Calculated properties

## InGaZnO$_4$ in the amorphous phase, In atom (bonded to 6 O at 2.10 to 2.35 Å), defect-free, quenched sample 3
LAK on r2SCAN geometries results
remark: such values missed their lab check, which had only other elements; a learned potential made the glass
quadrupole coupling C_Q of ¹¹⁵In: 126 MHz